Simulation summary

Formula	Symmetry	Case	Functional	Remark	Result	experiment
orthorhombic TiVGe$_{2}$	Pmm2	+3% isotropic strain within the (100) plane	LAK	-	density of states within about 0.2 eV of the Fermi level 0.616 states/eV per atom; mean Fermi velocity 4.438 10⁵ m/s	-
YMn2B2	I4/mmm, #139	-	LDA+SOC	-	density of states within about 0.2 eV of the Fermi level 0.761 states/eV per atom; largest spin moment on one atom 0.764 μB; largest orbital moment on one atom, in size 0.019 μB	-
tetragonal rubidium tetrafluoroaurate	P4/mmm	at the lattice parameters of CsAuF$_{4}$	HSE03	-	density of states within about 0.2 eV of the Fermi level 0.103 states/eV per atom	-
monoclinic Hf$_{4}$Mo$_{3}$	C2/m	-	DFT (LDA)	-	density of states within about 0.2 eV of the Fermi level 1.142 states/eV per atom	-
hexagonal Mg$_{3}$Y$_{3}$CuSi$_{2}$	P-62m	-	DFT-PBEsol	-	density of states within about 0.2 eV of the Fermi level 0.304 states/eV per atom; shear modulus (Hill average) 53.56 GPa; Young's modulus (Hill average) 129.8 GPa; elastic constant C11 136.6 GPa; elastic constant C12 29.61 GPa; elastic constant C13 57.11 GPa	-
tetragonal UWN$_{4}$	P4/mmm	+0.5% isotropic strain within the (001) plane	SG4	-	density of states within about 0.2 eV of the Fermi level 0.391 states/eV per atom; energy relative to the unstrained cell 1.056 meV/atom; mean in-plane stress, positive in tension 3.332 GPa	-
half-Heusler NiMnSb	-	+1.5% isotropic strain within the (001) plane	DFT-r2SCAN	-	density of states within about 0.2 eV of the Fermi level 0.274 states/eV per atom; mean Fermi velocity 7.930 10⁵ m/s; spin polarisation near the Fermi level 61.17 %; largest spin moment on one atom 3.915 μB	unstrained NiMnSb (half-Heusler, F-43m): ordered moment = 3.85 μB (for Mn, spin moment only, XMCD sum rules)
cubic BaWSe$_{3}$	Pm-3m	-	DFT-PBEsol	-	density of states within about 0.2 eV of the Fermi level 0.529 states/eV per atom; shear modulus (Hill average) 29.30 GPa; Young's modulus (Hill average) 78.96 GPa; elastic constant C11 126.1 GPa; elastic constant C12 66.47 GPa; elastic constant C44 28.96 GPa	-
rhombohedral Ti$_{3}$Co$_{4}$Cu	R-3m	-	AM05	-	density of states within about 0.2 eV of the Fermi level 0.773 states/eV per atom	-
tetragonal Pd$_{5}$PbAs	P4/mmm	-2.4% equibiaxial strain in (001), other strain components zero	OFR2	doubtful	density of states within about 0.2 eV of the Fermi level 0.384 states/eV per atom	-
La2Ir3CuGa4	P-4m2	-	HSEsol	-	density of states within about 0.2 eV of the Fermi level 0.569 states/eV per atom	-
hexagonal Co$_{4}$PdCu	P-6	-	DFT-r2SCAN	-	density of states within about 0.2 eV of the Fermi level 0.728 states/eV per atom; spin polarisation near the Fermi level -62.58 %; largest spin moment on one atom 1.951 μB	-
tetragonal molybdenum monoboride	I4$_{1}$/amd	at 2 GPa	DFT-PBEsol	-	density of states within about 0.2 eV of the Fermi level 0.324 states/eV per atom	-
FeGa6Ge2	P-62m	-	LDA (VWN)	-	density of states within about 0.2 eV of the Fermi level 0.382 states/eV per atom	-
tetragonal NbAlMo$_{6}$	P4/mmm	+4.5% isotropic strain within the (001) plane	WC	-	density of states within about 0.2 eV of the Fermi level 1.086 states/eV per atom	-
tetragonal Mn$_{5}$Fe$_{2}$Ni$_{3}$	P4/mmm	-	WC	-	density of states within about 0.2 eV of the Fermi level 0.891 states/eV per atom; spin polarisation near the Fermi level 18.37 %; largest spin moment on one atom 3.501 μB	-